Computed values

DFT-r2SCAN run on silver chromium zirconium sulfide (AgCrZrS4) (Cm) finished: shear modulus = 20.8 GPa, Young's modulus E = 55.2 GPa, Poisson ratio = 0.33, D_calc = 4.42 g/cm3, bulk modulus under hydrostatic loading = 48.0 GPa, AU = 5.2
DFT-r2SCAN run on La2Pd4Ge3Si (P-4m2) finished: heat of formation = -0.89 eV per atom
DFT-r2SCAN run on Ti-Au-Ga compound Ti5AuGa2 (I4/mcm) finished: Ti 3d orbital occupancy per atom = 2.9, occupied Ti 3d band center relative to the Fermi level = -1.30 eV, Au 5d orbital occupancy per atom = 9.4, occupied Au 5d band center relative to the Fermi level = -5.39 eV, Ga 4s orbital occupancy per atom = 1.2, occupied Ga 4s band center relative to the Fermi level = -6.62 eV
r2SCAN+rVV10 run on sodium thallium mercury chloride (NaTlHg2Cl8) (P-1) finished: mean Bader effective charge QB of Na = 0.88 e, mean Bader effective charge QB of Tl = 1.39 e, mean Bader effective charge QB of Hg = 0.94 e, mean Bader effective charge QB of Cl = -0.52 e
DFT-r2SCAN run on V4AuGa (Cmmm) finished: N(EF) = 0.92 per eV per atom
DFT-r2SCAN run on yttrium iridium indium germanide (Y4IrInGe4) (C2/m) finished: Y 4d orbital occupancy per atom = 2.1, occupied Y 4d band center relative to the Fermi level = -2.53 eV, Ir 5d orbital occupancy per atom = 8.1, occupied Ir 5d band center relative to the Fermi level = -3.13 eV, In 5s orbital occupancy per atom = 1.1, occupied In 5s band center relative to the Fermi level = -6.17 eV
r2SCAN+U run on SrMn2(P2O7)2 (P-1) finished: magnetic moment = 0.00 Bohr magnetons per atom
r2SCAN+rVV10 run on (C6H6O2)(C10H2N4) (P-1) finished: mh at 3° to [100] = 1.9 mₑ, effective mass of holes at 5° to the b-axis = 7.7 mₑ
r2SCAN+rVV10 run on Hg3Tl6SeS2 (C2/m) finished: minimum Tl–S interatomic distance = 2.91 Å, minimum Tl–Se interatomic distance = 3.00 Å, minimum Hg–Tl interatomic distance = 3.21 Å
r2SCAN+rVV10 run on KCeGeSe4 (P21) finished: magnetic moment = 0.14 Bohr magnetons per atom
DFT-r2SCAN run on Eu-Ga compound EuGa4 (I4/mmm) finished: Eu 5d orbital occupancy per atom = 1.6, occupied Eu 5d band center relative to the Fermi level = -3.52 eV, Eu 4f orbital occupancy per atom = 6.9, occupied Eu 4f band center relative to the Fermi level = -0.51 eV, Ga 4s orbital occupancy per atom = 1.0, occupied Ga 4s band center relative to the Fermi level = -6.89 eV
DFT-r2SCAN run on Remeika phase Y3Co4Ge13 finished: Y 4d orbital occupancy per atom = 2.2, occupied Y 4d band center relative to the Fermi level = -3.63 eV, Co 3d orbital occupancy per atom = 8.0, occupied Co 3d band center relative to the Fermi level = -2.14 eV, Ge 4s orbital occupancy per atom = 1.5, occupied Ge 4s band center relative to the Fermi level = -8.49 eV